Within HSE06, Cl substituting for Se in Ag2CdSnSe4 (I-42m) (1 in 20) (remark: doubtful) is found to have a substitution energy of 0.28 eV. A zirconium substitutional on hafnium (Zr_Hf) (site 1 of 3) in monoclinic Hf3 O8 Sn1 (P2, No. 3) (sublattice concentration 1/6) was studied in r2SCAN+D3(BJ), where its substitution energy equals 0.21 eV.